At the r2SCAN meta-GGA level, tetragonal Sc4BSeS2 (#119) shows a scandium 3d occupation number per atom of 1.8, a centroid of the occupied Sc 3d PDOS (EF = 0) of -3.10 eV, a boron 2p occupation number per atom of 2.8, a centroid of the occupied B 2p PDOS (EF = 0) of -1.30 eV, a selenium 4p occupation number per atom of 4.7 and a centroid of the occupied Se 4p PDOS (EF = 0) of -5.09 eV.
According to r2SCAN meta-GGA, triclinic Li4TeO5 (#2) has a zz component of the Te electric-field-gradient tensor in its principal axis system of -8.72 ×10²¹ V/m² and a Te quadrupolar asymmetry parameter ηQ of 0.71.
According to r2SCAN meta-GGA, monoclinic WTiAgO6 (#15) has an average spin moment ms per Ag site including the moments it induces of 0.83 Bohr magnetons.
According to HSE06 hybrid DFT, monoclinic PaY2Rb3Te6 (#12) has a calculated Eg of 0.00 eV.